First-principles data

r2SCAN predicts that a Zn atom (bonded to 4 O; 3.75 Å from the defect) at an O vacancy holding one H (charge +1; as H on metal; the missing O was bonded to 1 In, 1 Ga and 1 Zn; nearest metals Ga at 1.7 Å, Zn at 2.1 Å, In at 2.3 Å, Zn at 2.8 Å and Zn at 3.0 Å) in non-crystalline InGaZnO4 (remark: not checked against measurements; a learned potential made the glass; without the cell's charged background, about 0.2 eV higher per unit of positive charge; with the core hole its sign may differ) has a ΔEB(Zn 1s, initial state) with respect to the pristine-film Zn average of 0.30 eV and an initial-state Zn 1s core-level binding energy shift relative to the same atom in the defect-free structure of 0.08 eV.